| formula | case | method | remark | result |
|---|---|---|---|---|
| unsupported (-111) nanosheet comprising 5 cationic layers of m-HfO2 (P21/c) | 44 Å² surface cell, 4 H2O added to each of the top and bottom faces | r2SCAN+rVV10 | not checked against measurements; some molecules are loosely bound and turn easily; sensitive to the arrangement of H | average M–O_3c bond length at the higher-vacuum-level surface 2.12 Å; mean QTAIM charge of O coordinated by 3 cations at the surface with the higher vacuum level -1.32 e; average M–O_4c bond length at the higher-vacuum-level surface 2.17 Å; mean QTAIM charge of O coordinated by 4 cations at the surface with the higher vacuum level -1.35 e; mean bond distance of OH attached to 1 cation on the side with the higher vacuum level 2.15 Å; mean Bader charge on OH coordinated to 1 cation on the higher-vacuum-level side -0.69 e |
| vacuum-separated ZrO2 (011) slab containing 8 cation planes and constructed from the non-centrosymmetric orthorhombic structure (space group Pca2_1) | polar c axis, in-plane lattice parameters relaxed, as-cut surface areas, clean surfaces, faces labeled by the as-cut polarization | r2SCAN+rVV10 | not checked against measurements; the film left that phase as it relaxed, and what it became depends on the search | mean cation–O bond length for 3-coordinate O on the negatively polarized surface 2.14 Å; mean Bader charge qB of oxygen with 3 cation neighbours at the negatively polarised face -1.32 e |
| vacuum-separated Hf0.5Zr0.5O2 (011) slab containing 12 cation planes and constructed from the non-centrosymmetric orthorhombic structure (space group Pca2_1) | polarization axis c, Hf/Zr/Hf/Zr plane sequence, bare slab, positive and negative faces refer to the as-cut polarization | r2SCAN+rVV10 | not checked against measurements; the film left that phase as it relaxed, and what it became depends on the search | mean cation–O bond length for 3-coordinate O on the negatively polarized surface 2.15 Å; mean Bader charge qB of oxygen with 3 cation neighbours at the negatively polarised face -1.31 e |